{"formula": "Zr3TiAu4Al4", "sg": "C2/m", "xc": "GGA-PBEsol", "density of states within about 0.4 eV of the Fermi level [states/eV per atom]": 0.729, "spin polarisation near the Fermi level [%]": -0.96, "shear modulus (Hill average) [GPa]": 53.38, "Young's modulus (Hill average) [GPa]": 141.4, "highest zone-centre vibration of the computed cell [cm⁻¹]": 337.3, "largest spin moment on one atom [μB]": 0.149}
{"formula": "Mg2SbN", "sg": "R-3m", "case": "same cell size and shape as Mg2BiN", "xc": "PET-OMat-S (machine-learned potential)", "lowest optical phonon at the zone centre (negative if imaginary) [cm⁻¹]": 27.73}
{"formula": "PtB", "sg": "I4/mmm", "xc": "BLYP", "calculated band gap [eV]": 0.0}
{"formula": "AgPbP", "sg": "R3m", "xc": "SOGGA", "remark": "without LO-TO splitting", "highest zone-center phonon frequency [cm-1]": 379}
{"formula": "V3Sn", "sg": "P4/mmm", "xc": "HSE", "density of states within about 0.2 eV of the Fermi level [states/eV per atom]": 0.524, "mean Fermi velocity [10⁵ m/s]": 3.221}
{"formula": "La2PtAuZn4", "sg": "Amm2", "xc": "GGA-PBEsol", "elastic Debye temperature [K]": 217.4}
{"formula": "TiPtCuAl", "sg": "F-43m", "xc": "GGA-PBEsol", "remark": "doubtful", "phonon-limited resistivity at 300 K [μΩ cm]": 152}
{"formula": "ZrNb5", "sg": "C2/m", "xc": "PET-MAD-S 1.6 (machine-learned potential)", "volume [Å³/atom]": 19}
{"formula": "BaCrF6", "sg": "R-3m", "case": "+1% (0001) biaxial strain, out-of-plane dimension fixed", "xc": "MVS", "density of states within about 0.2 eV of the Fermi level [states/eV per atom]": 0.854, "spin polarisation near the Fermi level [%]": 100, "largest spin moment on one atom [μB]": 2.059}
{"formula": "LaTaAs2", "sg": "R-3m", "xc": "MACE-MPA-0 (machine-learned potential)", "bulk modulus [GPa]": 93}
{"formula": "Hf4N4At3Br", "sg": "Fmm2", "xc": "optB88-vdW", "calculated band gap [eV]": 1.3}
{"formula": "NbTaSi2C4", "sg": "P3m1", "case": "uniaxial strain ε = -1.6% along [11-20]", "xc": "HSE", "density of states within about 0.2 eV of the Fermi level [states/eV per atom]": 0.274, "energy relative to the unstrained cell [meV/atom]": 3.379, "uniaxial stress, positive in tension [GPa]": -5.689}
{"formula": "CrMnCoSi", "sg": "F-43m", "xc": "r²SCAN", "remark": "doubtful: the run may have ended in a false, metastable or unconverged electronic or spin state", "volume [Å³/atom]": 12}
{"formula": "CaPbSSe", "sg": "R3m", "xc": "r²SCAN", "formation energy [eV/atom]": -1.5}
{"formula": "KSbTe2", "sg": "R-3m", "xc": "HSE", "calculated band gap [eV]": 1.2}
{"formula": "ZrWSn2Se8", "sg": "C2/m", "xc": "GGA-PBEsol", "calculated band gap [eV]": 0.0}